Within HSE03, As2 Ga3 In1 P2 (Pm, monoclinic) (cell parameters taken from InGa3P2Sb2) is found to have a calculated E_g^dir of 0.272 eV.
F8 Na6 Sr1 (R-3, rhombohedral) was studied in r2SCAN+D3(BJ), where its calculated E_gap equals 6.34 eV.
Hf1 Se2 Te2 Zr1 (C2/m, monoclinic) was studied in rVV10, where its minimum optical phonon frequency ω_min at the Γ point (imaginary modes negative) equals 55.19 cm⁻¹.
Within r2SCAN, Ge4 Ir1 Pd1 (P4/mmm, tetragonal) is found to have a theoretical density of 9.297 g/cm³, an average nearest-neighbor distance ⟨d_NN⟩ of 2.568 angstrom, an a of 4.244 angstrom, a c lattice constant of 5.843 angstrom and an average nearest-neighbor distance at the 8-coordinate Pd site of 2.588 angstrom.
Within PBEsol, Ba2IrCu (R3m) is found to have a DOS within ~0.2 eV of E_F of 0.469 states/eV per atom, a VRH shear modulus G of 9.38 GPa, an E_Hill of 24.88 GPa, an elastic constant C11 of 74.32 GPa, an elastic constant C12 of 32.43 GPa and an elastic constant C13 of 6.36 GPa.
Within LDA, Be1 Cd1 S2 Se1 Zn1 (P2_1, monoclinic) is found to have an average electron effective mass of 0.20 m_e.
Within r2SCAN, Cd1 Mg2 Se5 Zn2 (R3m, rhombohedral) is found to have a formation energy per atom of -1.06 eV per atom.
Within optPBE-vdW, HfZr2Al (P4/mmm) is found to have a DOS within ~0.2 eV of E_F of 0.768 states/eV per atom.